{"compound": "Li2TaNbO6", "space_group": "R-3", "system": "(11-20) surface, 10.3 Å film", "method": "DFT (PBEsol)", "surface energy [J m⁻²]": 1.11}
{"compound": "tetragonal Al-Cd compound Al2Cd(100) surface", "space_group": "I4/mmm", "system": "7.6 Å film", "method": "DFT (PBEsol)", "remark": "doubtful: it includes the strain energy of another functional's geometry", "surface energy [J m⁻²]": 0.85}
{"compound": "monoclinic Pt-Ni compound PtNi6(100) surface", "space_group": "C2/m", "system": "5.0 Å film", "method": "MEAM (force field)", "surface energy [J m⁻²]": 1.74}
{"compound": "Al2NP", "space_group": "P3m1", "system": "(11-20) surface, 10.5 Å film", "method": "BLYP", "surface energy [J m⁻²]": 0.12}
{"compound": "orthorhombic Sr-Pt-In compound SrPtIn2(001) surface", "space_group": "Cmcm", "system": "4.0 Å film", "method": "MACE-MPA-0 (machine-learned potential)", "surface energy [J m⁻²]": 0.75}
{"compound": "wurtzite CdS(10-10) surface", "space_group": "P63mc", "system": "10.7 Å film", "method": "DFT (PBE)", "remark": "doubtful: it includes the strain energy of another functional's geometry", "surface energy [J m⁻²]": 0.32}
{"compound": "monoclinic zirconium sulfide (ZrS2)", "space_group": "P21/c", "system": "(010) surface, 12.7 Å film", "method": "DFT (PBE)", "remark": "doubtful: it includes the strain energy of another functional's geometry", "surface energy [J m⁻²]": 0.92}
{"compound": "InAl4Sb5", "space_group": "R3m", "system": "(11-20) surface, 6.7 Å film", "method": "PET-OMat-S (machine-learned potential)", "surface energy [J m⁻²]": 0.49}
{"compound": "antifluorite Na2Te(111) surface", "system": "8.4 Å film", "method": "PET-OMat-S (machine-learned potential)", "surface energy [J m⁻²]": 0.17}
{"compound": "TaNbAsP", "space_group": "Imm2", "system": "(010) surface, 6.8 Å film", "method": "DFT (PBEsol)", "surface energy [J m⁻²]": 2.71}
{"compound": "delafossite CuInO2", "space_group": "R-3m", "system": "(11-20) surface, 5.0 Å film", "method": "MACE-MPA-0+D3(BJ) (machine-learned potential)", "surface energy [J m⁻²]": 1.16}
{"compound": "tetragonal Ti-Pd-Zn compound TiPdZn2(110) surface", "space_group": "P4/mmm", "system": "8.5 Å film", "method": "DFT (PBEsol)", "surface energy [J m⁻²]": 1.62}